Calculated properties

Compound, Space group, Functional, "Single-axis rms displacement u_rms (Zr, 298 K) [Å]", "Single-axis rms displacement u_rms (Sn, 298 K) [Å]", "Single-axis rms displacement u_rms (O, 298 K) [Å]"
ZrSnO4, Cmmm, r2SCAN meta-GGA, 0.061, 0.056, 0.075